Relaxed structures from a DFT study of Ga on B's site at the perfect screw dislocation in BN (F-43m)

They can include metastable forms and reference structures, such as a clean host or a free molecule. Learned potentials proposed many of the starting structures, and made any amorphous part.

The defect in the dipole's cell (B287GaN288), relaxed in r2SCAN:
576
Lattice="13.5706 -12.5353 1.2763 13.1723 12.5353 -1.2763 0 0 10.2107" pbc="T T T"
N 7.868 5.993 -0.605
B 9.35 6.5 -0.48
N 9.368 8.05 -0.455
N 10.844 3.85 -0.354
N 16.791 6.024 -0.358
B 18.271 6.554 -0.432
N 15.324 3.927 -0.275
B 12.299 4.386 -0.317
B 16.792 4.466 -0.329
N 12.127 5.905 -0.348
Ga 13.808 6.521 -0.312
N 13.812 8.311 -0.274
B 10.846 8.583 -0.34
B 15.296 8.682 -0.273
N 10.846 10.142 -0.252
N 13.874 1.821 -0.156
B 15.331 2.361 -0.192
N 15.286 10.231 -0.197
B 12.296 10.702 -0.169
N 12.475 -0.292 0.031
B 9.501 0.188 0.01
B 25.085 0.236 0.009
B 2.741 0.294 0.024
B 13.915 0.252 -0.017
B 16.922 -1.81 0.192
N 8.149 -0.39 0.246
B 7.046 0.385 0.244
N 2.705 1.858 0.168
N 11.048 -2.401 0.253
B 4.156 2.402 0.252
N 4.156 3.955 0.341
B 19.944 -3.901 0.511
N 19.943 -2.338 0.462
B 8.083 -1.862 0.481
N 7.124 1.862 0.507
B 22.021 2.333 0.483
N 22.014 3.895 0.513
B 5.631 4.476 0.459
B 7.119 6.535 0.605
B 6.578 -3.9 0.765
N 6.574 -2.337 0.814
B 21.455 -1.859 0.796
N 20.502 1.864 0.769
B 8.64 2.325 0.792
N 8.625 3.887 0.765
B 19.015 4.475 0.818
N 19.021 6.027 0.796
N 5.091 -4.42 0.864
N 17.537 3.949 0.937
B 10.107 4.4 0.868
N 10.073 5.966 0.861
B 11.537 6.487 0.927
N 11.59 8.062 0.945
N 21.524 -0.385 1.031
B 20.42 0.387 1.032
B 17.533 2.393 1.025
N 13.099 3.903 1
B 14.598 4.412 1.032
B 16.078 6.533 0.981
N 16.034 8.113 0.969
B 13.059 8.657 1.017
B 3.561 -1.785 1.085
N 11.657 1.792 1.08
N 16.082 1.844 1.108
B 13.117 2.335 1.08
N 14.673 5.935 1.141
N 13.041 10.203 1.103
B 14.511 10.728 1.128
N 25.843 -0.275 1.245
N 10.289 -0.322 1.343
N 14.671 -0.265 1.3
N 3.502 -0.22 1.255
N 19.069 -0.208 1.295
B 11.716 0.222 1.266
B 22.877 0.196 1.266
B 0.542 0.267 1.294
B 4.923 0.331 1.335
B 16.113 0.279 1.251
B 14.708 -1.832 1.432
N 11.858 -10.73 1.473
B 13.316 -10.189 1.473
B 13.266 -3.937 1.549
N 13.253 -2.374 1.469
N 17.689 -2.329 1.548
B 10.298 -1.88 1.526
N 4.905 1.884 1.526
N 13.3 -8.625 1.554
B 14.768 -8.087 1.56
N 14.762 -6.525 1.587
B 11.801 -6.032 1.632
B 16.235 -5.99 1.611
N 11.797 -4.474 1.604
N 16.23 -4.428 1.587
B 17.706 -3.898 1.629
B 19.158 -1.796 1.579
N 22.799 1.781 1.601
B 10.329 -8.121 1.687
N 10.323 -6.562 1.708
N 8.838 -2.42 1.702
B 6.362 2.411 1.709
N 19.204 -6.508 1.758
B 8.831 -3.951 1.774
N 6.381 3.946 1.784
B 7.335 -6 1.949
N 20.697 -4.445 1.872
B 21.26 4.44 1.876
N 7.334 -4.444 1.957
N 19.764 3.944 2.046
B 7.873 4.438 1.954
N 7.866 5.993 1.954
B 22.196 -3.951 2.056
N 22.206 -2.419 2.128
B 19.74 2.408 2.12
B 9.349 6.499 2.083
B 18.286 6.554 2.129
N 9.368 8.05 2.1
B 4.341 -3.894 2.201
N 9.424 1.776 2.228
N 10.872 3.884 2.2
B 12.35 4.417 2.243
B 16.803 4.46 2.234
N 12.343 5.98 2.216
N 16.827 6.026 2.217
B 10.847 8.581 2.214
N 4.322 -2.321 2.281
B 23.668 -1.876 2.304
B 5.789 -1.792 2.251
N 18.28 1.875 2.304
B 10.893 2.314 2.28
N 15.334 3.896 2.301
B 13.84 6.509 2.289
N 13.816 8.089 2.27
B 15.285 8.627 2.278
N 10.844 10.139 2.302
N 13.875 1.817 2.399
B 15.337 2.349 2.372
N 15.265 10.196 2.356
B 12.297 10.698 2.391
N 23.66 -0.315 2.487
N 1.299 -0.248 2.532
N 5.698 -0.203 2.534
B 13.915 0.251 2.536
B 18.294 0.319 2.495
N 12.475 -0.293 2.584
N 16.87 -0.24 2.575
B 9.505 0.193 2.563
B 25.085 0.234 2.565
B 2.741 0.294 2.579
N 14.072 -10.704 2.708
B 15.526 -10.162 2.744
B 12.502 -1.858 2.722
B 16.923 -1.811 2.745
N 2.706 1.857 2.722
B 11.093 -10.214 2.825
N 15.514 -8.601 2.826
N 14.012 -4.451 2.837
B 15.481 -3.914 2.83
N 11.048 -2.401 2.805
N 15.464 -2.349 2.751
N 8.152 -0.385 2.799
B 7.048 0.388 2.797
B 4.156 2.402 2.805
N 11.077 -8.645 2.905
B 12.552 -8.111 2.863
B 16.981 -8.063 2.881
N 12.545 -6.549 2.887
N 16.979 -6.506 2.91
B 14.018 -6.013 2.863
B 11.052 -3.956 2.892
N 4.155 3.955 2.894
B 9.577 -6.033 3.03
B 18.458 -5.98 2.986
N 9.577 -4.485 3.007
N 18.457 -4.421 2.965
N 19.943 -2.338 3.014
B 8.085 -1.859 3.034
B 22.022 2.332 3.036
B 5.632 4.477 3.012
B 19.944 -3.901 3.064
N 7.128 1.865 3.06
N 22.015 3.894 3.065
N 8.089 -6.541 3.157
B 7.12 6.535 3.159
B 6.58 -3.898 3.318
B 21.455 -1.86 3.349
N 20.503 1.863 3.322
B 8.647 2.331 3.345
N 8.635 3.893 3.316
N 5.095 -4.418 3.418
N 6.576 -2.335 3.367
B 10.124 4.411 3.418
B 19.02 4.473 3.372
N 10.114 5.971 3.398
N 19.032 6.026 3.353
N 17.543 3.945 3.493
N 14.571 6.004 3.549
B 11.597 6.5 3.472
B 16.053 6.543 3.504
N 11.595 8.061 3.5
N 16.037 8.109 3.52
B 3.552 -1.803 3.637
N 21.524 -0.386 3.584
B 20.42 0.386 3.584
N 11.66 1.796 3.632
B 13.119 2.335 3.632
B 17.536 2.389 3.579
N 13.103 3.902 3.552
B 14.577 4.433 3.555
B 13.066 8.602 3.558
N 13.051 10.169 3.638
N 16.085 1.836 3.664
B 14.508 10.71 3.675
N 25.842 -0.277 3.804
N 3.497 -0.23 3.807
N 19.069 -0.21 3.847
B 11.717 0.223 3.819
B 22.877 0.196 3.819
B 0.542 0.264 3.849
B 16.115 0.275 3.806
N 10.29 -0.32 3.896
N 14.671 -0.267 3.853
B 4.921 0.325 3.887
N 11.858 -10.731 4.026
B 13.316 -10.19 4.027
N 13.253 -2.375 4.022
B 14.708 -1.833 3.985
N 13.3 -8.626 4.107
B 14.768 -8.087 4.113
N 14.762 -6.526 4.14
N 16.23 -4.428 4.14
B 13.266 -3.937 4.102
N 17.689 -2.33 4.1
B 10.299 -1.879 4.079
B 19.158 -1.797 4.132
N 4.904 1.881 4.079
B 10.329 -8.121 4.24
B 11.801 -6.033 4.185
B 16.235 -5.99 4.164
N 11.797 -4.474 4.157
B 17.706 -3.899 4.181
N 22.799 1.781 4.154
N 10.323 -6.562 4.26
N 19.203 -6.508 4.312
B 8.832 -3.95 4.326
N 8.839 -2.419 4.255
B 6.363 2.411 4.261
N 6.383 3.946 4.335
N 20.697 -4.444 4.425
B 21.263 4.439 4.429
B 7.341 -6 4.503
N 7.336 -4.444 4.509
B 7.88 4.44 4.504
N 7.878 5.995 4.501
B 22.196 -3.95 4.609
N 19.768 3.943 4.599
B 9.371 6.501 4.627
N 22.206 -2.419 4.681
B 19.742 2.407 4.673
N 16.799 6.025 4.748
B 18.278 6.554 4.672
N 9.373 8.051 4.651
B 4.341 -3.896 4.753
N 4.319 -2.325 4.833
B 5.788 -1.794 4.802
N 9.425 1.778 4.78
B 10.894 2.316 4.832
N 10.876 3.886 4.752
N 15.325 3.919 4.831
B 12.352 4.419 4.794
B 16.796 4.463 4.777
N 12.343 5.984 4.769
B 13.824 6.518 4.795
N 13.813 8.087 4.822
B 10.85 8.58 4.766
B 15.284 8.624 4.828
B 23.667 -1.877 4.857
N 18.283 1.872 4.856
B 15.334 2.355 4.914
N 10.846 10.138 4.853
N 15.265 10.191 4.907
B 12.301 10.683 4.936
N 23.66 -0.316 5.04
B 18.296 0.317 5.048
N 13.876 1.818 4.95
N 1.298 -0.257 5.083
N 12.475 -0.292 5.136
N 5.696 -0.205 5.086
N 16.871 -0.244 5.127
B 9.506 0.194 5.115
B 25.086 0.232 5.118
B 2.739 0.287 5.13
B 13.916 0.25 5.089
N 14.072 -10.705 5.262
B 15.526 -10.164 5.297
N 15.464 -2.35 5.304
B 12.503 -1.858 5.275
B 16.923 -1.812 5.298
B 7.047 0.388 5.349
N 2.705 1.854 5.274
B 11.094 -10.214 5.378
N 15.514 -8.601 5.379
B 12.552 -8.111 5.416
B 16.981 -8.064 5.434
N 12.546 -6.549 5.44
B 14.018 -6.013 5.415
N 14.012 -4.451 5.39
B 11.053 -3.956 5.445
B 15.481 -3.914 5.383
N 11.049 -2.4 5.358
N 8.152 -0.385 5.351
B 4.156 2.399 5.357
N 4.156 3.954 5.446
N 11.078 -8.645 5.458
N 16.979 -6.506 5.463
B 18.457 -5.98 5.539
N 18.456 -4.42 5.517
B 9.579 -6.033 5.583
N 9.578 -4.484 5.56
B 19.944 -3.9 5.617
N 19.942 -2.337 5.567
B 8.085 -1.859 5.586
N 7.127 1.865 5.611
B 22.022 2.333 5.589
N 22.015 3.895 5.618
B 5.633 4.476 5.563
N 8.093 -6.541 5.71
B 7.123 6.535 5.707
B 6.58 -3.9 5.87
N 6.575 -2.336 5.919
B 21.454 -1.859 5.902
N 20.503 1.864 5.876
B 8.646 2.331 5.896
N 8.635 3.894 5.867
B 19.02 4.473 5.921
N 10.114 5.972 5.947
N 19.029 6.025 5.896
N 5.094 -4.42 5.969
N 17.542 3.944 6.036
B 10.124 4.412 5.968
N 14.571 6.004 6.04
B 11.597 6.501 6.023
B 16.053 6.542 6.036
N 21.523 -0.385 6.136
B 20.42 0.387 6.138
B 17.536 2.388 6.127
N 13.103 3.902 6.101
B 14.577 4.432 6.087
N 11.596 8.062 6.054
N 16.037 8.108 6.068
B 13.066 8.602 6.109
B 3.551 -1.806 6.189
N 11.66 1.796 6.184
N 16.086 1.834 6.208
B 13.119 2.335 6.184
N 13.051 10.169 6.187
B 14.508 10.71 6.226
N 10.29 -0.32 6.448
N 14.672 -0.267 6.405
N 25.844 -0.284 6.351
N 3.495 -0.233 6.359
N 19.069 -0.208 6.401
B 11.717 0.223 6.371
B 22.877 0.196 6.371
B 0.542 0.26 6.399
B 4.92 0.323 6.439
B 16.115 0.274 6.355
B 14.708 -1.833 6.537
N 11.858 -10.731 6.58
B 13.316 -10.191 6.579
N 13.253 -2.375 6.574
B 10.299 -1.88 6.631
N 4.903 1.879 6.631
N 13.3 -8.626 6.66
B 14.768 -8.088 6.666
N 14.762 -6.526 6.693
B 11.801 -6.033 6.738
B 16.235 -5.99 6.717
N 11.798 -4.474 6.71
N 16.23 -4.428 6.693
B 13.266 -3.937 6.655
B 17.706 -3.898 6.734
N 17.689 -2.329 6.654
B 19.158 -1.796 6.685
N 22.799 1.781 6.707
B 10.329 -8.121 6.793
N 10.324 -6.562 6.813
N 8.839 -2.419 6.807
B 6.362 2.41 6.813
N 19.206 -6.508 6.861
B 8.832 -3.95 6.878
N 6.382 3.945 6.887
N 20.698 -4.444 6.976
B 21.26 4.44 6.982
N 7.87 5.995 7.047
B 7.34 -6.001 7.052
N 7.336 -4.444 7.061
B 7.875 4.438 7.054
B 22.198 -3.949 7.16
N 22.206 -2.417 7.232
B 19.74 2.409 7.226
N 19.764 3.944 7.151
B 9.355 6.5 7.172
B 18.285 6.552 7.214
N 9.37 8.052 7.201
B 4.341 -3.897 7.304
N 9.423 1.776 7.332
N 10.871 3.884 7.303
B 12.35 4.417 7.344
B 16.802 4.458 7.319
N 12.342 5.98 7.321
N 16.823 6.024 7.278
B 13.839 6.508 7.3
B 10.849 8.583 7.317
N 4.319 -2.326 7.385
B 23.667 -1.876 7.407
B 5.787 -1.795 7.355
N 18.28 1.875 7.408
B 10.892 2.314 7.384
N 15.335 3.892 7.362
N 13.817 8.088 7.375
B 15.286 8.625 7.379
N 10.845 10.142 7.403
N 13.875 1.816 7.501
B 15.337 2.347 7.456
N 15.265 10.195 7.459
B 12.296 10.703 7.48
N 1.297 -0.257 7.635
N 23.66 -0.315 7.591
N 5.695 -0.206 7.638
B 13.915 0.25 7.641
B 18.294 0.319 7.601
N 12.475 -0.294 7.689
N 16.87 -0.24 7.68
B 9.505 0.192 7.668
B 25.085 0.236 7.666
B 2.738 0.287 7.682
N 14.071 -10.707 7.814
B 15.525 -10.165 7.849
B 12.502 -1.858 7.827
N 2.705 1.854 7.826
B 11.093 -10.213 7.93
N 15.514 -8.602 7.932
N 14.012 -4.451 7.942
B 15.481 -3.914 7.936
N 11.048 -2.401 7.91
N 15.464 -2.349 7.857
B 16.923 -1.81 7.851
N 8.151 -0.386 7.904
B 7.046 0.385 7.901
B 4.155 2.399 7.909
N 11.077 -8.644 8.011
B 12.551 -8.111 7.968
B 16.981 -8.064 7.986
N 12.546 -6.549 7.993
N 16.98 -6.506 8.015
B 14.018 -6.013 7.968
B 11.052 -3.956 7.997
N 4.156 3.953 7.998
B 9.578 -6.033 8.136
B 18.459 -5.981 8.09
N 9.577 -4.485 8.112
N 18.457 -4.421 8.07
N 19.943 -2.337 8.119
B 8.085 -1.86 8.139
B 22.021 2.333 8.141
B 5.632 4.476 8.115
B 19.945 -3.9 8.168
N 7.125 1.862 8.164
N 22.014 3.895 8.171
N 8.089 -6.541 8.262
B 7.121 6.535 8.259
B 6.58 -3.899 8.422
N 20.502 1.864 8.428
B 8.64 2.326 8.447
N 8.626 3.888 8.418
N 14.674 5.934 8.446
N 5.095 -4.42 8.519
N 6.575 -2.336 8.471
B 21.455 -1.859 8.454
B 10.106 4.402 8.515
B 19.015 4.475 8.475
N 10.077 5.969 8.481
N 19.022 6.026 8.452
N 17.537 3.948 8.591
B 14.597 4.412 8.609
B 11.541 6.487 8.562
B 16.08 6.531 8.559
N 11.592 8.065 8.608
N 16.036 8.111 8.619
B 3.552 -1.804 8.742
N 21.523 -0.385 8.689
B 20.42 0.387 8.69
N 11.657 1.792 8.736
B 13.118 2.334 8.736
B 17.533 2.393 8.682
N 13.098 3.903 8.651
B 13.059 8.66 8.653
N 13.041 10.208 8.724
N 16.082 1.844 8.765
B 14.511 10.729 8.776
N 25.841 -0.272 8.897
N 3.496 -0.231 8.912
B 11.716 0.221 8.923
B 22.877 0.197 8.923
B 0.541 0.266 8.949
B 16.113 0.279 8.91
N 10.289 -0.323 9
N 14.671 -0.265 8.958
N 19.068 -0.208 8.953
B 4.92 0.324 8.991
N 11.857 -10.729 9.13
B 13.316 -10.189 9.131
N 13.253 -2.374 9.127
B 14.708 -1.832 9.09
N 13.3 -8.625 9.212
B 14.768 -8.087 9.218
N 14.763 -6.525 9.245
N 16.23 -4.428 9.246
B 13.266 -3.937 9.207
N 17.689 -2.329 9.206
B 10.299 -1.881 9.184
B 19.158 -1.796 9.237
N 4.903 1.88 9.184
B 10.329 -8.12 9.345
B 11.801 -6.032 9.29
B 16.235 -5.99 9.269
N 11.797 -4.474 9.262
B 17.707 -3.898 9.287
N 22.798 1.782 9.259
N 10.323 -6.562 9.366
N 19.205 -6.509 9.415
B 8.831 -3.951 9.431
N 8.838 -2.42 9.36
B 6.361 2.409 9.366
N 6.38 3.944 9.441
N 20.698 -4.445 9.529
B 21.259 4.44 9.535
B 7.335 -6 9.607
N 7.334 -4.445 9.614
B 7.873 4.436 9.609
B 22.196 -3.95 9.712
N 19.763 3.945 9.704
N 22.206 -2.418 9.785
B 19.739 2.409 9.778
B 4.341 -3.895 9.857
N 4.322 -2.322 9.937
B 5.789 -1.794 9.906
N 9.415 1.764 9.886
B 10.878 2.299 9.937
B 23.668 -1.875 9.96
N 18.279 1.876 9.961
N 23.66 -0.315 10.144
N 1.299 -0.246 10.186
N 5.696 -0.205 10.19
N 16.869 -0.239 10.233
B 18.294 0.32 10.153
N 14.071 -10.703 10.365
B 15.526 -10.163 10.401
N 15.464 -2.349 10.41
B 12.502 -1.858 10.38
B 11.093 -10.213 10.482
N 15.514 -8.6 10.484
B 12.551 -8.111 10.521
B 16.981 -8.063 10.539
N 12.545 -6.549 10.545
B 14.018 -6.012 10.521
N 14.012 -4.451 10.495
B 11.052 -3.956 10.55
B 15.481 -3.914 10.488
N 11.077 -8.644 10.563
N 16.98 -6.506 10.568
B 18.459 -5.981 10.643
N 18.457 -4.421 10.622
B 9.577 -6.033 10.688
N 9.577 -4.485 10.665
N 8.088 -6.54 10.815
